{"formula": "Pt₂ZnAl", "sg": "Fm3̄m, #225", "xc": "r2SCAN meta-GGA", "density [g/cm³]": 14.05, "energy above the lowest-energy combination of other phases [meV atom⁻¹]": 69, "cohesive energy [eV per atom]": 4.91, "density of states at the Fermi level [per eV per atom]": 0.38}
{"formula": "ScPdZn", "sg": "Cmcm, #63", "xc": "r2SCAN meta-GGA", "density [g/cm³]": 7.03, "energy above the lowest-energy combination of other phases [meV atom⁻¹]": -41, "cohesive energy [eV per atom]": 3.93, "density of states at the Fermi level [per eV per atom]": 0.53}
{"formula": "Ca₂HgSe₃", "sg": "Cc, #9", "xc": "r2SCAN+rVV10", "density [g/cm³]": 4.36, "energy above the lowest-energy combination of other phases [meV atom⁻¹]": 271, "cohesive energy [eV per atom]": 3.58}
{"formula": "Ag2HfTe3", "sg": "C2/m", "xc": "r2SCAN+rVV10", "density [g/cm³]": 7.82, "energy above the lowest-energy combination of other phases [meV atom⁻¹]": 23, "cohesive energy [eV per atom]": 3.93}